Simulation summary

DFT-r2SCAN predicts that the magnesium-beryllium pair (Mg_In–Be_In) in InP (in the q = 0 charge state) (remark: such values missed their lab check, which had only other elements; one k-point can split like atoms by about 0.3 eV) has an In 3d ΔBE (initial state, defective minus perfect crystal, 2-atom average at 5.3 Å from the defect center) of -0.09 eV, an In 3d ΔBE (initial state, defective minus perfect crystal, 2-atom average at 5.4 Å from the defect center) of -0.03 eV, an initial-state In 3d core-level shift ΔEB with respect to the perfect crystal for the atom at 6.2 Å from the defect centre of -0.05 eV and an initial-state In 3d core-level shift ΔEB with respect to the perfect crystal for the atom at 6.6 Å from the defect centre of 0.75 eV.
DFT-r2SCAN gives the vacancy-molybdenum pair (Vac_In–Mo_In) in bixbyite In2O3 (Q = 0 e, one In site with CN = 6, d(In–O) = 2.18 Å, the other with CN = 6, d(In–O) = 2.13–2.23 Å) (remark: such values missed their lab check, which had only other elements) an initial-state In 3d core-level shift ΔEB with respect to the perfect crystal for the atom at 2.9 Å from the defect centre of 0.07 eV, an initial-state In 3d core-level shift ΔEB with respect to the perfect crystal for the atom at 3.0 Å from the defect centre of 0.05 eV, an In 3d ΔBE (initial state, defective minus perfect crystal, 2-atom average at 4.4 Å from the defect center) of -0.52 eV and an initial-state In 3d core-level shift ΔEB with respect to the perfect crystal for the atom at 5.0 Å from the defect centre of -0.61 eV.